Simulation summary

According to r2SCAN meta-GGA, Sn on Ga's site in ZnInGaO4 (R3m) has a nearest-neighbour Sn–O distance, charge state +1 of 1.99 angstrom and a tin displacement from the lattice site in the +1 charge state of 0.01 angstrom. At the r²SCAN+rVV10 level, an unsupported slab model of β-Ga2O3(001) built from 6 cation layers of the C2/m crystal (12.2 × 3.0 × 5.8 Å cell setting, 2×1 lateral supercell, uptake of 2 NH3 per 37 Å² of each surface) (remark: not checked against measurements) shows a surface formation energy (mean of both faces, relative to the crystal and free NH3 at 0 K) of 0.2 J m-2, an energy relative to the bulk β (C2/m) phase and free NH3 at 0 K of 42.4 meV per cation and a [E(slab + n NH3) − E(bare slab) − n E(NH3)]/n of -1.919 eV. According to rev-vdW-DF2//r²SCAN+rVV10, the reaction W(CO)6 → W(CO)5* + CO at a full inhibitor layer of aniline (bound by aniline + OH* → C6H6N* + H2O; 4.5 per nm²) on a-Al2O3 slab with 7.2 surface OH per nm² (lateral cell area: 1.11 nm²) (remark: not checked against measurements; from a constrained structure, not a true saddle; one patch of a glass that a learned potential made; the slab has a lower form) has an apparent barrier (transition state vs. separated reactants) of 7.10 eV, an Ea from the adsorbed state of 7.41 eV and a change in transition-state energy on inhibition, inhibited minus uninhibited, most favourable site on each surface of 6.42 eV. At the HSE06 hybrid DFT level, arsenic replacing silicon (As(Si)) in quartz (SiO2) (P3221) (charge 0, spin 1/2, about C2 symmetry, nucleus: O with 1 Si at 1.63 Å and 1 As at 1.74 Å, 1.74 Å from the atom with the most spin, mean of 2 alike) (remark: this charge is never the stable one) shows an isotropic ¹⁷O HFCC of -23.6 MHz, a ¹⁷O dipolar hyperfine coupling T (A∥ = a_iso + 2T) of -7.57 MHz, an e²qQ/h for ¹⁷O of -7.88 MHz, an EFG asymmetry parameter η of 0.38, a ∫(ρ↑ − ρ↓) dV over the atom's Voronoi cell of 0.040 electrons and a PAW-sphere s spin population of the atom of 0.003 electrons. At the r2SCAN meta-GGA level, an O atom (bonded to 4 In; 3.20 Å from the defect) at an O vacancy holding one H (charge +1; as H on metal; the missing O was bonded to 4 In; nearest metals In at 1.9 Å, In at 2.2 Å, In at 2.3 Å, In at 2.5 Å and In at 3.7 Å) in a-In2O3 (remark: not checked against measurements; a learned potential made the glass; without the cell's charged background, about 0.2 eV higher per unit of positive charge; with the core hole its sign may differ) shows an initial-state O 1s core-level binding energy shift relative to the O average in the defect-free film of 0.08 eV and an initial-state O 1s core-level binding energy shift relative to the same atom in the defect-free structure of 0.05 eV. According to ωB97M-V//r²SCAN+rVV10, the etch step (*Si)SiCl3 + Cl2(g) → *SiCl + SiCl4(g) (Cl2 breaking the last Si-Si back bond; once the site has reacted with 2 HCl) on H-terminated Si(111) with one H per top-layer Si atom (lateral cell area of 1.15 nm²) (remark: not checked against measurements) has an E_rxn, isolated reactants to isolated products of -3.40 eV. At the HSE06-D3(BJ)//r²SCAN+rVV10 level, the etch step (*C)2SiF2 + HF(g) + H2O(g) → (*C)SiF3 + *CH + H2O(g) (HF breaking the Si-C back bond, with H2O as the proton's relay; once the site has reacted with 1 HF) on 4H-SiC(0001) with a single hydrogen atom chemisorbed on each first-layer Si atom (periodic slab with a lateral area of 0.98 nm²) (remark: not checked against measurements; on the hexagonally stacked one of this polytype's two terraces; other bonds change too) shows an E(separated products) − E(separated reactants) of -0.78 eV, an E(adsorbed products) − E(separated reactants) of -0.93 eV and a desorption energy of the gas-phase product of 0.15 eV. According to harmonic transition-state theory on optB88-vdW//rev-vdW-DF2, the reaction Mo(N(CH3)2)4* + H* → Mo(N(CH3)2)3* + HN(CH3)2* on Si-terminated Mo3Si(110) (remark: the same calculation in rev-vdW-DF2 missed its lab check on barriers; an adsorbed state has a lower form, perhaps behind a barrier; the program warned about an electronic state; only an estimate, as no saddle converged) has a 200 °C forward rate constant per site at unit coverages, log10(k/s⁻¹) of 2.9, a 300 °C forward rate constant per site at unit coverages, log10(k/s⁻¹) of 4.8 and a 400 °C forward rate constant per site at unit coverages, log10(k/s⁻¹) of 6.2. According to r2SCAN meta-GGA, an In atom (bonded to 6 O; 3.69 Å from the defect) at interstitial H (charge +1; as a hydroxyl; nearest metals In at 2.6 Å, Ga at 2.8 Å, In at 2.8 Å, Ga at 3.0 Å and Ga at 3.0 Å) in a-InGaO (In:Ga = 1:1) (remark: such values missed their lab check, which had only other elements; a learned potential made the glass) has a ¹¹⁵In quadrupolar coupling constant C_Q of -218 MHz and an EFG asymmetry parameter η of 0.89. According to LAK on r²SCAN geometries, N-doped 3C-SiC (F-43m) with 3.12% of the C sites substituted (1.5×10²¹ cm⁻³) (neutral dopants in a periodic supercell, undoped r2SCAN lattice parameters, without SOC) (remark: the same calculation in HSE06 missed its lab check) has a theoretical ΔEg (undoped host, same electron density, jellium background) of -0.051 eV, an optical effective mass of the undoped host with the same number of electrons added in a jellium background of 0.377 mₑ and an intraband plasma frequency of the pure host at equal electron doping with a homogeneous neutralizing background of 2.35 eV. At the HSE06 hybrid DFT level, Y on Ti's site in anatase TiO2 (I41/amd) (charge +1, spin 1, about D2d symmetry, nucleus: Y with 6 O at 2.14 to 2.33 Å, part of the defect, 2.33 Å from the atom with the most spin) (remark: a lower, rearranged state exists; the isotropic part lacks core polarization) shows a ⁸⁹Y principal hyperfine coupling constant (smallest in magnitude) of 4.75 MHz, an intermediate-magnitude principal value of the ⁸⁹Y hyperfine tensor of 4.75 MHz and an yttrium-89 principal hyperfine coupling of greatest magnitude of 5.77 MHz. According to r²SCAN+rVV10, the etch step *Mo + *Br → MoBr(g) (the Mo is an adatom, and takes Br from the terrace) on Mo(110) with a terrace Br coverage of 0.9 nm⁻² (lateral cell area of 1.12 nm²) (remark: not checked against measurements; a higher saddle may lie on the way; a lower path may exist) has a reaction barrier of 0.48 eV and a barrier for the reverse step, starting from the adsorbed products of 0.05 eV. At the RPBE on r²SCAN geometries level, substitutional Zn on the Ti site in amorphous Ti42C17N41 (mean value over the sites sampled) (remark: not checked against measurements; a learned potential made the glass) shows an E_sub (vs. bulk Zn and bulk Ti) of 3.49 eV. At the HSE06 on r²SCAN+rVV10 geometries level, lanthanum and molybdenum co-doped HfO2, monoclinic P21/c polymorph, 12.5% and 6.25% of cation sites respectively (stress-free, Hf26La4Mo2O64 SQS supercell, one configuration) (remark: not checked against measurements; the monoclinic phase is strongly distorted) shows an energy of the highest filled state with respect to the polar Pca2_1 phase's, with the anions as the alignment reference of -0.07 eV and a conduction-band offset relative to the polar Pca21 phase (anion-aligned) of 0.12 eV. At the B2GP-PLYP-D3(BJ)//ωB97X-D3(BJ) level, the gas-phase dissociative electron attachment e⁻ + GeHEt3 → GeEt3 + H⁻ (remark: not checked against measurements) shows a minimum energy thermochemically required for the reaction at 0 K of 3.04 eV. At the HSE06 on r²SCAN geometries level, an O atom (bonded to 2 Ga and 1 Zn; 2.83 Å from the defect) at an O vacancy holding one H (charge -1; as H on metal; the missing O was bonded to 3 Ga; nearest metals Ga at 1.6 Å, Ga at 1.8 Å, Ga at 2.1 Å, Ga at 3.4 Å and Ga at 3.6 Å) in amorphous mixed oxide of indium, gallium and zinc in the atomic proportions 1:3:2 (remark: such values missed their lab check; a learned potential made the glass; metals trap two of the electrons, and in HSE06 such forms are almost never as stable as charge +1) shows a C_Q (e²qQ/h) of ¹⁷O of 4.95 MHz.